DFT results

Task: estimate the HSE06-D3(BJ)//r²SCAN+rVV10 result for the reaction O-AlMeCl* + O3 → O-AlCl(OOOMe)* (oxidant's insertion; following O-H* + AlMe2Cl → O-AlMeCl* + CH4; the grafted Al is bonded to one O and two OH of the surface) on hydroxylated α-Al2O3 substrate, (0001) face, bridging OH site density 15.3 nm⁻² (lateral cell area of 1.37 nm²) (remark: not checked against measurements; a barrierless path may exist; a higher saddle may lie on the way; one determinant describes ozone poorly; the saddle covers only a later part of the step; the saddle covers only part of the step).
Answer: reverse barrier 2.30 eV

Q: What does RPBE give for a boron adatom on rhodium (111) (remark: not checked against measurements)?
A: The adsorption energy from the free atom (negative if bound) is -6.041 eV.